First-principles data

At the r²SCAN level, the BiMnCsCl6(11-20) surface (P312) (film thickness 3.4 Å) shows an IP of 6.09 eV.
At the PBEsol level, Ni3Co8Fe (P-31m) shows a compression modulus of 235 GPa.
According to r²SCAN, the Ti2CaN3(100) surface (Immm) (film thickness 9.9 Å) has a work function Φ of 2.51 eV.
According to HSE06, oxygen on the nitrogen site (next to 3 Al and 1 Sc) in AlGaScN3 (P63mc) (1 in every 18 substituted) has a calculated largest gap near EF of 3.329 eV and a calculated highest occupied to lowest unoccupied eigenvalue gap of 0.000 eV.